Computed values

Within r2SCAN+rVV10, Si₀.₅Ge₀.₅(100)-(2×1), with one H on each dimer atom, after replacing 6.5 H per nm² by Br (1.23 nm^2 surface supercell) (remark: one random arrangement of the alloy) is found to have an initial mean Bader charge of surface Ge later bonded to 1 added Br of 0.14 e, a q_Ge from Bader analysis, averaged over surface Ge with 1 bonded added Br, after modification of 0.26 e, a mean length of the intact back bonds to Ge, Si before the modification (surface Ge bonded to 1 Br of the added atoms) of 2.431 Å and a mean length of the intact back bonds to Ge, Si after the modification (surface Ge bonded to 1 Br of the added atoms) of 2.439 Å. Within HSE06 on r2SCAN geometries, an In atom (neighbours O at 2.08, 2.13, 2.14, 2.25, 2.27 and 2.33 Å; nearest metal Ga at 3.18 Å; 4.26 Å from the defect) at an O vacancy holding one H (charge 0; as H on metal; the missing O was bonded to 1 In and 2 Ga; nearest metals In at 1.8 Å, Ga at 1.9 Å, Ga at 2.4 Å, Zn at 2.8 Å and In at 3.0 Å) in amorphous indium gallium zinc oxide with an atomic ratio of In:Ga:Zn = 2:3:1 (remark: a learned potential made the glass; this form is never the stable one in HSE06) is found to have a s-orbital spin population in the atom's PAW sphere of 0.002 electrons, a p component of the local spin magnetization in the PAW sphere of 0.001 electrons and a net spin of d character in the atom's projector augmented-wave sphere of 0.001 electrons. Zr on Si's site next to a vacancy of O in α-quartz SiO2 (P3221) (charge +1, spin 1/2, about C1 symmetry, nucleus: O with 2 Si at 1.58 to 1.64 Å, 1.58 Å from the atom with the most spin) was studied in PBEsol on HSE06 geometries (remark: this charge is never the stable one), where its isotropic ¹⁷O HFCC equals -34.6 MHz, its ¹⁷O dipolar hyperfine coupling T (A∥ = a_iso + 2T) equals -11.8 MHz, its ¹⁷O quadrupole coupling constant equals -5.01 MHz and its spin-up minus spin-down electron count in the atom's Voronoi cell equals 0.076 electrons. Within B2GP-PLYP-D3(BJ)//ωB97X-D3(BJ), the gas-phase dissociation EtPO3H2 → CH2P(O)(OH)2 + CH3 (parent molecule: ethylphosphonic acid) (remark: not checked against measurements) is found to have a bond dissociation energy at 0 K of 3.76 eV. Within r2SCAN+rVV10, the band of the antisymmetric deformation of CH3 bonded to C (mixed with the antisymmetric deformation of CH3 bonded to N; scissor of CH2 bonded to C and N; 8 modes per cell) at the reacting site after the step Hf(NEtMe)4 → Hf(NEtMe)3* + NEtMe* on clean silicon (100) surface with p(2×2) dimer buckling (supercell cross-section 1.2 nm²) (remark: the product may have lower forms) is found to have an intensity-weighted band center in the harmonic approximation of 1482 cm-1 and an ω_harm (D in place of H) of 1077 cm-1. An N atom (bonded to 3 Rh of the surface) of reacted NF3 (split into N (on Rh) and 3 × F (on Rh)) on clean Rh(111) surface (surface coverage 1.01 nm⁻²) was studied in RPBE ΔSCF on r2SCAN+rVV10 geometries (remark: its lab check passed, but had no case like this; other products may be lower), where its BE(N 1s) relative to the Fermi edge with single-line experimental calibration equals 397.43 eV. An H atom (nearest O at 0.967 and 2.61 Å; its O has Zn at 1.95 Å (which has 3 O), Zn at 2.07 Å (4 O), In at 2.58 Å (5 O)) at an O vacancy holding two H (charge +1; as one H on metal and a hydroxyl; the missing O was bonded to 1 In, 1 Ga and 1 Zn; nearest metals Ga at 1.7 Å, Zn at 2.0 Å, Zn at 2.9 Å, In at 3.0 Å and In at 3.6 Å) in amorphous InGaZnO4 of low density (5.24 g/cm³) was studied in LAK on r2SCAN geometries (remark: not checked against measurements; a learned potential made the glass), where its A_iso(¹H) equals 0.0 MHz, its principal hyperfine parameter Aii of ¹H (smallest in magnitude) equals 0.2 MHz, its principal value of A(¹H) with the second-largest magnitude equals 0.7 MHz and its ¹H HFCC (largest-magnitude principal component) equals -1.0 MHz. A Ga atom (bonded to 5 O; 3.84 Å from the defect) at an O vacancy holding one H (charge +1; as H on metal; the missing O was bonded to 1 Ga and 3 Zn; nearest metals Ga at 1.7 Å, Zn at 2.1 Å, Zn at 2.1 Å, Zn at 2.3 Å and Ga at 3.0 Å) in amorphous indium gallium zinc oxide with an atomic ratio of In:Ga:Zn = 1:3:2 was studied in r2SCAN meta-GGA (remark: such values missed their lab check; a learned potential made the glass), where its C_Q(⁷¹Ga) equals -19.0 MHz and its electric-field-gradient (EFG) asymmetry η equals 0.82. Within rev-vdW-DF2, the reaction Sc(MeCp)2* + H* → Sc(MeCp)* + MeCpH* on Al/Sc-terminated Al3Sc(111) (MeCpH: 1-methylcyclopentadiene) (remark: this method puts whole depositions too far uphill) is found to have a ΔE of reaction with adsorbates at infinite separation of 0.70 eV. CH2CHCCH adsorbed on Mo(111) was studied in r2SCAN+rVV10//rev-vdW-DF2 (remark: the same calculation in rev-vdW-DF2 missed its lab check), where its energy of adsorption (negative = exothermic) equals -4.53 eV and its ΔE_form (ref. CH₄(g) and H₂(g)) equals 3.10 eV. gaseous SeHEt (name: ethylhydridoselenium) was studied in PBE0-D3(BJ)//ωB97X-D3(BJ) (remark: not checked against measurements; the ion is at best metastable), where its adiabatic electron affinity (anion is a weakly bound complex of fragments) equals -0.32 eV and its VDE of the anionic complex of weakly interacting fragments equals 2.23 eV. Within r2SCAN meta-GGA, an In atom (neighbours O at 2.10, 2.15, 2.17, 2.20, 2.21 and 2.21 Å; nearest metal Zn at 2.93 Å; 4.2 Å from the defect) at interstitial H (charge 0; as H on metal; nearest metals Zn at 1.7 Å, In at 2.6 Å, In at 2.7 Å, Zn at 3.0 Å and Ga at 3.0 Å) in amorphous indium gallium zinc oxide with an atomic ratio of In:Ga:Zn = 3:1:2 (remark: a learned potential made the glass; the structure isn't a minimum in HSE06; this form is never the stable one in HSE06) is found to have a s-orbital spin population in the atom's PAW sphere of 0.001 electrons, a p component of the local spin magnetization in the PAW sphere of 0.002 electrons and a net spin of d character in the atom's projector augmented-wave sphere of 0.002 electrons. Within optB88-vdW//rev-vdW-DF2, the decomposition of surface-bound COOH to surface-bound CO₂ and hydrogen adatom on W(110) (remark: the same calculation in rev-vdW-DF2 missed its lab check) is found to have an activation energy from the adsorbed reactant of 0.76 eV. Within transition-state theory on HSE06-D3(BJ)//r2SCAN+rVV10, the reaction HfCl4 → HfCl3* + Cl* on a-Al₂O₃ (F coverage: 7.2 nm⁻²) (cell footprint 1.11 nm², gas pressure set to 10 Pa) (remark: r2SCAN+rVV10 missed its lab check on sticking probabilities; an unconfirmed saddle; one patch of a glass that a learned potential made; the slab has a lower form; with estimated vibrations) is found to have a log10(k_−1/s⁻¹) for the reverse step at 250 °C of 6.3. Within r2SCAN+rVV10, Pca2_1 Hf₀.₅Zr₀.₅O₂:(Gd,Sc) with 6.25% Gd and 6.25% Sc on the cation sublattice and 3.12% charge-compensating V_O on the O sublattice (fully relaxed, single Hf₁₄Zr₁₄Gd₂Sc₂O₆₂ SQS) (remark: not checked against measurements; the polar phase is strongly distorted) is found to have a Hill-averaged bulk modulus of 206 GPa and a shear modulus G (VRH) of 88 GPa. Within GGA-PBEsol, Cl substituting for Al at the (101)[010] symmetric tilt grain boundary in θ-CuAl2 (one solute atom per 0.92 nm²) (remark: not checked against measurements; a lower structure of the clean boundary exists) is found to have a Rice-Wang embrittlement energy per solute atom, signed negative for embrittlers and positive for cohesion enhancers, solute not redistributed after cleavage of -1.09 eV.